B2GP-PLYP-D3(BJ)//ωB97X-D3(BJ) run on gas-phase dissociation TeH(hmds) → Te(hmds) + H, hmds: bis(trimethylsilyl)amido (remark: not checked against measurements) finished: dissociation energy at 0 K = 2.46 eV
PBE0-D3(BJ)//ωB97X-D3(BJ) run on the gas-phase dissociation Pt(MeCp)Me2(NH2) → Pt(MeCp)Me(NH2) + CH3 (remark: not checked against measurements) finished: dissociation energy at 0 K = 1.83 eV